First-principles data

At the B3PW91 level, CuHg2AlS4 (I-4) shows an atomic volume of 22.1 A^3/atom.

At the GGA-PBEsol level, Cl$_6$Cs$_2$MgPb (Fm$\bar{3}$m) shows a K$_0$ of 30 GPa.